Relaxed structures from a DFT study of these cases:
- the reaction Fe* + 2 HCl(g) + 2 PMe3(g) → FeCl2(PMe3)2(g) + H2(g) at the added Fe atom (originally bonded to 4 Fe) on Fe(110) with an adatom
- the etch reaction Fe(s) + 2 HCl(g) + 2 PMe3(g) → FeCl2(PMe3)2(g) + H2(g) of bulk Fe (Im-3m)
- the added Fe atom (originally bonded to 4 Fe) carrying 2 Cl and 1 PMe3 on Fe(110) with an adatom

They can include metastable forms and reference structures, such as a clean host or a free molecule. Learned potentials proposed many of the starting structures, and made any amorphous part.

A slab (C6Cl2Fe76H18P2, net moment 212.1 μB), relaxed in r2SCAN+rVV10 with the first 25 atoms held:
104
Lattice="14.2745 0 0 7.1372 10.0936 0 0 0 25" pbc="T T F"
Fe 0 0 6
Fe 2.855 0 6
Fe 5.71 0 6
Fe 8.565 0 6
Fe 11.42 0 6
Fe 1.427 2.019 6
Fe 4.282 2.019 6
Fe 7.137 2.019 6
Fe 9.992 2.019 6
Fe 12.847 2.019 6
Fe 2.855 4.037 6
Fe 5.71 4.037 6
Fe 8.565 4.037 6
Fe 11.42 4.037 6
Fe 14.274 4.037 6
Fe 4.282 6.056 6
Fe 7.137 6.056 6
Fe 9.992 6.056 6
Fe 12.847 6.056 6
Fe 15.702 6.056 6
Fe 5.71 8.075 6
Fe 8.565 8.075 6
Fe 11.42 8.075 6
Fe 14.274 8.075 6
Fe 17.129 8.075 6
Fe 7.13 0.003 8
Fe 9.99 0.017 8.002
Fe 12.851 0.003 7.999
Fe 2.856 2.017 7.983
Fe 5.705 2.017 8.011
Fe 8.549 2.026 7.999
Fe 11.433 2.027 8.008
Fe 14.282 2.015 8.004
Fe 4.282 4.036 7.999
Fe 7.114 4.037 8.007
Fe 9.991 4.038 7.986
Fe 12.873 4.037 8.001
Fe 15.701 4.037 7.999
Fe 8.552 6.048 8.011
Fe 11.437 6.049 7.998
Fe 5.701 6.058 8.002
Fe 14.279 6.058 8.01
Fe 17.128 6.057 7.982
Fe 7.133 8.071 8
Fe 9.994 8.057 8.002
Fe 12.854 8.072 8.001
Fe 15.702 8.083 7.997
Fe 18.551 8.083 7.993
Fe 8.57 10.085 7.993
Fe 11.419 10.085 7.997
Fe 8.554 0.01 9.989
Fe 11.425 0.016 9.992
Fe 1.458 1.982 9.979
Fe 4.248 1.981 9.984
Fe 9.971 2.045 10.014
Fe 2.854 4.037 10.001
Fe 5.6 4.033 10.039
Fe 8.575 4.039 10
Fe 11.417 4.037 9.987
Fe 14.38 4.04 10.038
Fe 10.015 6.027 10.013
Fe 15.734 6.093 9.983
Fe 18.525 6.092 9.978
Fe 8.558 8.057 9.993
Fe 11.43 8.066 9.989
Fe 14.277 8.083 9.998
Fe 17.131 8.114 9.998
Fe 19.975 8.087 9.982
Fe 7.145 10.081 9.981
Fe 9.988 10.052 9.998
Fe 12.845 10.086 9.996
Fe 7.125 2.004 10.057
Fe 12.884 2.017 10.054
Fe 7.094 6.055 10.053
Fe 12.862 6.071 10.058
Fe 10.019 4.001 11.932
Cl 12.921 3.972 11.887
Cl 7.053 4.114 11.882
H 10.384 0.102 12.391
H 9.542 7.873 12.357
H 11.995 0.764 12.737
H 7.952 7.177 12.742
C 10.99 0.618 13.144
C 8.959 7.356 13.129
H 8.034 1.272 13.397
H 11.926 6.806 13.385
P 10.231 2.232 13.535
P 9.764 5.77 13.54
H 8.895 7.999 14.011
H 18.191 10.086 14.039
C 8.618 1.704 14.213
C 11.365 6.349 14.204
H 8.065 2.555 14.608
H 11.952 5.515 14.588
H 12.275 2.741 14.703
H 7.748 5.2 14.73
H 8.752 0.954 14.995
C 11.238 2.622 15.023
C 8.779 5.377 15.042
H 11.214 7.089 14.993
H 10.925 3.546 15.505
H 9.137 4.486 15.552
H 11.183 1.805 15.746
H 8.796 6.218 15.738

A slab (C6Cl2Fe76H18P2, net moment 212.2 μB), relaxed in r2SCAN+rVV10 with the first 25 atoms held:
104
Lattice="14.2745 0 0 7.1372 10.0936 0 0 0 25" pbc="T T F"
Fe 0 0 6
Fe 2.855 0 6
Fe 5.71 0 6
Fe 8.565 0 6
Fe 11.42 0 6
Fe 1.427 2.019 6
Fe 4.282 2.019 6
Fe 7.137 2.019 6
Fe 9.992 2.019 6
Fe 12.847 2.019 6
Fe 2.855 4.037 6
Fe 5.71 4.037 6
Fe 8.565 4.037 6
Fe 11.42 4.037 6
Fe 14.274 4.037 6
Fe 4.282 6.056 6
Fe 7.137 6.056 6
Fe 9.992 6.056 6
Fe 12.847 6.056 6
Fe 15.702 6.056 6
Fe 5.71 8.075 6
Fe 8.565 8.075 6
Fe 11.42 8.075 6
Fe 14.274 8.075 6
Fe 17.129 8.075 6
Fe 1.433 0 8.003
Fe 7.135 -0.001 7.988
Fe 9.99 0 8
Fe 2.859 2.018 8.008
Fe 5.71 2.019 8
Fe 8.562 2.022 7.998
Fe 11.421 2.011 8.032
Fe 14.273 2.016 8.008
Fe 4.282 4.045 7.995
Fe 7.111 4.042 7.955
Fe 10.004 4.04 7.974
Fe 12.844 4.029 8.01
Fe 15.709 4.033 7.991
Fe 5.717 6.066 8.021
Fe 8.559 6.061 8.006
Fe 11.423 6.054 8.004
Fe 14.275 6.05 7.993
Fe 17.126 6.06 7.995
Fe 7.139 8.077 8.037
Fe 9.992 8.07 8.005
Fe 12.847 8.071 8.002
Fe 15.704 8.073 7.997
Fe 18.559 8.075 8.006
Fe 11.425 10.093 7.984
Fe 19.983 10.091 8.018
Fe 8.499 4.044 9.883
Fe 2.898 0.031 9.979
Fe 5.717 0.007 9.977
Fe 11.38 0.018 10.024
Fe 4.313 2.044 10.008
Fe 7.131 2.018 10.023
Fe 15.695 2.012 10.012
Fe 11.426 4.024 10.036
Fe 17.121 4.029 10.001
Fe 5.739 4.05 9.989
Fe 14.297 4.062 9.983
Fe 12.846 6.034 9.995
Fe 18.529 6.027 9.984
Fe 15.704 6.062 10.004
Fe 11.418 8.099 9.995
Fe 14.258 8.063 9.994
Fe 17.138 8.08 10.005
Fe 7.161 10.07 9.998
Fe 15.677 10.059 9.97
Fe 9.89 2.042 10.066
Fe 12.941 2.009 10.056
Fe 10.007 5.994 10.057
Fe 7.163 6.063 10.089
Fe 8.685 8.086 10.064
Fe 19.887 8.076 10.051
Cl 7.142 7.989 11.842
Cl 11.44 2.102 11.9
Fe 9.667 4.298 11.887
H 12.712 6.906 12.316
H 6.819 1.66 12.433
H 11.254 7.94 12.415
C 11.857 7.19 12.941
H 8.33 0.901 12.975
H 6.14 4.261 13.049
C 7.548 1.612 13.25
P 10.83 5.729 13.325
P 8.27 3.262 13.536
H 12.859 4.49 13.66
C 6.785 4.249 13.931
H 12.244 7.637 13.862
H 9.096 7.24 14.042
H 7.032 1.264 14.15
H 7.049 5.281 14.161
C 12.043 4.784 14.323
C 9.733 6.524 14.565
H 11.601 3.879 14.734
H 6.239 3.813 14.771
H 9.805 2.198 15.069
H 12.443 5.4 15.132
H 9.092 5.806 15.07
C 9.011 2.937 15.187
H 10.327 7.058 15.311
H 9.441 3.832 15.632
H 8.256 2.533 15.865

A slab (C6Cl2Fe76H18P2, net moment 212.2 μB), relaxed in r2SCAN+rVV10 with the first 25 atoms held:
104
Lattice="14.2745 0 0 7.1372 10.0936 0 0 0 25" pbc="T T F"
Fe 0 0 6
Fe 2.855 0 6
Fe 5.71 0 6
Fe 8.565 0 6
Fe 11.42 0 6
Fe 1.427 2.019 6
Fe 4.282 2.019 6
Fe 7.137 2.019 6
Fe 9.992 2.019 6
Fe 12.847 2.019 6
Fe 2.855 4.037 6
Fe 5.71 4.037 6
Fe 8.565 4.037 6
Fe 11.42 4.037 6
Fe 14.274 4.037 6
Fe 4.282 6.056 6
Fe 7.137 6.056 6
Fe 9.992 6.056 6
Fe 12.847 6.056 6
Fe 15.702 6.056 6
Fe 5.71 8.075 6
Fe 8.565 8.075 6
Fe 11.42 8.075 6
Fe 14.274 8.075 6
Fe 17.129 8.075 6
Fe 1.433 -0.001 8.003
Fe 4.288 -0.001 7.984
Fe 7.135 0 7.988
Fe 9.99 0 8
Fe 2.859 2.018 8.007
Fe 5.71 2.02 7.999
Fe 8.562 2.022 7.997
Fe 11.422 2.011 8.03
Fe 14.273 2.016 8.008
Fe 4.282 4.044 7.996
Fe 7.112 4.043 7.957
Fe 10.003 4.04 7.975
Fe 12.845 4.03 8.009
Fe 15.709 4.033 7.99
Fe 5.717 6.066 8.02
Fe 8.559 6.061 8.006
Fe 11.424 6.055 8.003
Fe 14.275 6.05 7.993
Fe 17.126 6.06 7.995
Fe 7.139 8.077 8.037
Fe 9.991 8.07 8.005
Fe 12.848 8.072 8.002
Fe 15.704 8.074 7.997
Fe 18.559 8.075 8.005
Fe 19.983 10.091 8.017
Fe 8.499 4.046 9.891
Fe 2.897 0.032 9.979
Fe 5.717 0.008 9.979
Fe 11.383 0.017 10.019
Fe 4.312 2.045 10.008
Fe 7.132 2.019 10.021
Fe 15.695 2.012 10.012
Fe 5.739 4.05 9.99
Fe 11.429 4.026 10.031
Fe 17.119 4.029 10
Fe 14.298 4.063 9.984
Fe 12.846 6.034 9.996
Fe 18.529 6.027 9.984
Fe 15.703 6.063 10.003
Fe 11.418 8.1 9.995
Fe 14.258 8.064 9.996
Fe 17.137 8.08 10.003
Fe 7.159 10.071 9.998
Fe 15.676 10.061 9.97
Fe 9.892 2.042 10.062
Fe 12.94 2.009 10.057
Fe 10.009 5.996 10.057
Fe 7.161 6.064 10.088
Fe 8.684 8.086 10.064
Fe 19.887 8.076 10.052
Cl 7.142 7.985 11.843
Cl 11.43 2.157 11.905
Fe 9.695 4.296 11.885
H 12.713 6.933 12.327
H 6.875 1.616 12.422
H 11.252 7.964 12.415
C 11.853 7.215 12.946
H 8.408 0.902 12.962
H 6.13 4.2 13.007
C 7.606 1.59 13.238
P 10.828 5.753 13.326
P 8.281 3.26 13.52
H 12.858 4.523 13.688
C 6.769 4.213 13.894
H 12.231 7.663 13.871
H 9.092 7.272 14.013
H 7.102 1.227 14.139
H 7.007 5.254 14.115
C 12.034 4.818 14.341
C 9.711 6.549 14.547
H 6.229 3.771 14.734
H 11.591 3.913 14.752
H 9.05 5.833 15.03
H 9.823 2.242 15.078
C 9.012 2.965 15.183
H 12.424 5.437 15.153
H 10.29 7.073 15.311
H 9.418 3.872 15.625
H 8.258 2.55 15.855
